| crystal | system | method | remark | energy relative to AcBbA BaAcB stacking [meV per unit cell] |
|---|---|---|---|---|
| bilayer of α-In2Se3 (fourfold side down) on α-In2Se3 (fourfold side up) in AcBbA AcCbA stacking | stacking listed bottom to top, anions in uppercase | HSE06-D3(BJ) on r²SCAN+rVV10 geometries | not checked against measurements; sensitive to the layer spacing, which this method didn't relax | 137.73 |
| bilayer of α-In2Se3-type Ga2S3 (fourfold side down) on α-In2Se3-type Ga2S3 (fourfold side up) in AcBbA CbBaC stacking | stacking listed bottom to top, anions in uppercase | HSE06-D3(BJ) on r²SCAN+rVV10 geometries | not checked against measurements; sensitive to the layer spacing, which this method didn't relax | -2.63 |